Crystal & Symmetry & Theory & Result \\
\hline
RbKGeSeS$_{2}$ & C2/m, #12 & r2SCAN+rVV10 shifted to the HSE06 gap & threshold energy for direct absorption of 1 per micrometer 3.35 eV; calculated optical absorption onset relative to E$_{g}$ 0.49 eV; threshold energy for direct absorption of 10 per micrometer 4.09 eV; direct optical absorption coefficient α at λ = 589 nm 0.00 per μm; limiting efficiency of a 0.5-micrometre-thick solar cell based on the direct absorption spectrum 1.7 % \\
La2Pd3AuGe4 & P-4m2 & r²SCAN & CIE L* 75; color coordinate a* -4; CIELAB b* 6; CIELAB chroma C* 8 \\
Al6Ge5 & R-3c & HSE & calculated energy gap 0.83 eV \\
Ti5SiSb2 & I4/mcm & r²SCAN & D(E$_{F}$) 0.79 per eV per atom \\
CuAuSe$_{3}$ (copper gold selenide) & Pnma, #62 & r²SCAN & Cu 3d contribution to N(E$_{F}$) in states per eV per Cu atom 0.28; Au 5d contribution to N(E$_{F}$) in states per eV per Au atom 0.14; Se 4p contribution to N(E$_{F}$) in states per eV per Se atom 0.38 \\
LaAl2 & P63/mmc & r²SCAN & 5d orbital population per La atom (occupied states) 2.4; DOS-weighted average of E − E$_{F}$ over occupied La 5d states -1.93 eV; 4f orbital population per La atom (occupied states) 0.2; DOS-weighted average of E − E$_{F}$ over occupied La 4f states -1.22 eV; 3p orbital population per Al atom (occupied states) 2.0; DOS-weighted average of E − E$_{F}$ over occupied Al 3p states -2.64 eV \\
AgRu(SO$_{4}$)$_{2}$ & C2/m, #12 & r2SCAN shifted to the HSE06 gap & refractive index in the long-wavelength limit 1.87; ε$_{∞}$ 3.51; 589 nm refractive index 1.94; birefringence in the long-wavelength limit 0.112; 589 nm birefringence 0.170; threshold energy for direct absorption of 1 per micrometer 2.76 eV \\
Ba$_{2}$InSbAs & P2$_{1}$/m, #11 & r2SCAN+rVV10 & Re(ε) at 633 nm 10; imaginary permittivity ε″ at 633 nm 10 \\
La$_{2}$RuAgZn intermetallic & P2$_{1}$/m, #11 & r²SCAN & distance between the nearest ruthenium and zinc atoms 2.55 Å; distance between the nearest silver and zinc atoms 2.67 Å; distance between the nearest lanthanum and ruthenium atoms 2.77 Å \\
YNi$_{4}$Sn$_{12}$ intermetallic & Im$\bar{3}$, #204 & r²SCAN & interband imaginary permittivity ε″ at 3 eV 17; interband imaginary permittivity ε″ at 5 eV 5.2 \\
CaFe$_{2}$Cl$_{6}$ (calcium iron chloride) & C2/m, #12 & r2SCAN+U+rVV10 & conduction-band effective mass along b 1.6 m_0; effective electron mass in the a direction 5.6 m_0 \\
SrSnOSe & Pnma, #62 & r2SCAN+rVV10 & calculated minimum direct band gap with spin-orbit coupling 1.71 eV \\
VO(S$_{2}$O$_{7}$)(SO$_{4}$) & P$\bar{1}$, #2 & r2SCAN+rVV10 & opposite-spin valence band edge below the VBM 0.29 eV; spin splitting between the conduction band edges 1.51 eV \\
BaMgSbF & P4/nmm, #129 & r2SCAN+rVV10 & 5p orbital population per Ba atom (occupied states) 6.0; centroid of the occupied Ba 5p PDOS (E$_{VBM}$ = 0) -13.05 eV; 5s orbital population per Sb atom (occupied states) 1.8; centroid of the occupied Sb 5s PDOS (E$_{VBM}$ = 0) -8.50 eV; 5p orbital population per Sb atom (occupied states) 4.9; centroid of the occupied Sb 5p PDOS (E$_{VBM}$ = 0) -1.50 eV \\
Sc$_{6}$Sn$_{2}$Sb (scandium tin antimonide) & P$\bar{6}$2m, #189 & r²SCAN & interband imaginary permittivity ε″ at 0.5 eV 24; interband imaginary permittivity ε″ at 0.75 eV 24; interband imaginary permittivity ε″ at 1 eV 18; interband imaginary permittivity ε″ at 1.25 eV 19; interband imaginary permittivity ε″ at 1.5 eV 20; interband imaginary permittivity ε″ at 2 eV 16 \\
Ba3Ca3Cr2N8 & P212121 & r²SCAN & electron density-of-states effective mass 3.0 m_0; electron effective density of states (Nc) at room temperature 1.3e+20 cm⁻³; energy offset of the second conduction band from the first 0.00 eV; hole effective mass 6.5 m_0; hole DOS effective mass 7.0 m_0; valence band effective density of states N$_{v}$ at room temperature 4.6e+20 cm⁻³ \\